DFT results

L10 FeNi (P4/mmm, #123) by DFT (PBE) (remark: doubtful: the cell and its end members may not have kept one structure) -> enthalpy of mixing ΔH_mix with respect to pure Fm-3m nickel and Fm-3m iron -138.8 meV per atom
L12 FeNi3 by EAM (force field) (remark: doubtful: the cell and its end members may not have kept one structure) -> enthalpy of mixing ΔH_mix with respect to pure Fm-3m nickel and Fm-3m iron -4.214 meV per atom